First-principles data

- the reaction OC(O)CFO* → OC(O)CO* + F* on Cu(111): rev-vdW-DF2 (remark: this method missed its lab check) energy barrier for the surface reaction from the adsorbed initial state 1.07 eV
- reaction (EtCp)* → cyclo[C(CHCH3)CHCHCHCH]* + H* on Al-terminated RuAl(100): RPBE//rev-vdW-DF2 energy barrier for the surface reaction from the adsorbed initial state 1.28 eV
- CHCHC(a) → CHCC(a) + H(a) on the Al-terminated (110) face of Al3Ta: RPBE//rev-vdW-DF2 energy barrier for the surface reaction from the adsorbed initial state 1.72 eV
- the reaction cyclo[CH(SiCl)CHCHCHCH]* → cyclo[CH(Si)CHCHCHCH]* + Cl* on Si-terminated IrSi(011) (axes b < a < c): rev-vdW-DF2 (remark: this method missed its lab check; the saddle is mainly another motion than the bond's breaking) energy barrier for the surface reaction from the adsorbed initial state 0.74 eV
- the reaction Ru(cod)(CO)3* → Ru(CO)3* + cod* on Ru(0001), cod: 1,5-cyclooctadiene: r2SCAN+rVV10//rev-vdW-DF2 (remark: the same calculation in rev-vdW-DF2 missed its lab check; a ligand is bound by another atom than usual) energy barrier for the surface reaction from the adsorbed initial state 2.21 eV
- splitting of MoO2(C2H4)F* into co-products MoO2F* and C2H4* on the (110) face of molybdenum: optB88-vdW//rev-vdW-DF2 (remark: the same calculation in rev-vdW-DF2 missed its lab check) energy barrier for the surface reaction from the adsorbed initial state 0.49 eV
- splitting of cyclo[CH(SiCl2)CHCHCHCH]* into cyclopentadienyl* and SiCl2* on CsCl-type RuSi(110) with mixed Ru/Si termination: optB88-vdW//rev-vdW-DF2 (remark: the same calculation in rev-vdW-DF2 missed its lab check) energy barrier for the surface reaction from the adsorbed initial state 0.95 eV
- surface dissociation of OH* to H* + O* on Rh(111) precovered by oxygen (9.9 atoms nm⁻²), 1.01 nm² cell: optB88-vdW//rev-vdW-DF2 (remark: the same calculation in rev-vdW-DF2 missed its lab check on clean surfaces' barriers; the layer rearranges into a higher form than its reference, and a lower one may exist; the search may have missed a lower arrangement of the layer) energy barrier for the surface reaction from the adsorbed initial state 1.43 eV, TS energy shift, covered minus clean surface, gas-referenced 1.24 eV
- the reaction Mo((CH3)3CN)2* → Mo((CH3)3CN)* + (CH3)3CN* on Si-terminated tetragonal MoSi2(112): optB88-vdW//rev-vdW-DF2 (remark: the same calculation in rev-vdW-DF2 missed its lab check; the saddle has no imaginary mode on a rigid slab; a much lower path may exist) energy barrier for the surface reaction from the adsorbed initial state 1.24 eV
- reaction Al(CH3CH(CH2)CH3)3* → Al(CH3CH(CH2)CH3)2* + CH3CH(CH2)CH3* on Al/Ni-terminated NiAl(110) precovered with 1.8 (Cp) per nm², 1.64 nm² cell: rev-vdW-DF2 (remark: this method missed its lab check on clean surfaces' barriers; an adsorbed state may be short-lived; the saddle has no imaginary mode on a rigid slab; getting through the layer probably has a higher barrier) energy barrier for the surface reaction from the adsorbed initial state 0.31 eV
- isomerization of cyclic C5* to CCCCC* over Ir(211), ring-C5: a ring of bare carbon atoms: r2SCAN+rVV10//rev-vdW-DF2 (remark: the same calculation in rev-vdW-DF2 missed its lab check) energy barrier for the surface reaction from the adsorbed initial state 0.65 eV
- the reaction Ni(CO)2* → Ni(CO)* + CO* on Si-terminated NiSi2(111): RPBE//rev-vdW-DF2 energy barrier for the surface reaction from the adsorbed initial state 0.74 eV
- reaction Ti(NH3)Cp2* → Ti(NH3)(Cp)* + (Cp)* on N/Ti-terminated TiN(100): rev-vdW-DF2 (remark: this method missed its lab check; DFT didn't follow the whole path) energy barrier for the surface reaction from the adsorbed initial state 0.41 eV
- the reaction AlI* → Al* + I* on Al/Rh-terminated RhAl(110): r2SCAN+rVV10//rev-vdW-DF2 (remark: the same calculation in rev-vdW-DF2 missed its lab check) energy barrier for the surface reaction from the adsorbed initial state 0.50 eV, E_TS relative to the gas-phase reactant -3.12 eV
- the reaction CHC* → CH* + C* on Si-terminated C49-TiSi2(021) (axes a < c < b): optB88-vdW//rev-vdW-DF2 (remark: the same calculation in rev-vdW-DF2 missed its lab check) energy barrier for the surface reaction from the adsorbed initial state 0.80 eV
- CHC_ads → CH_ads + C_ads on Ni2Si(100) (δ phase, Ni surface termination, Miller indices for b < a < c): optB88-vdW//rev-vdW-DF2 (remark: the same calculation in rev-vdW-DF2 missed its lab check) energy barrier for the surface reaction from the adsorbed initial state 2.02 eV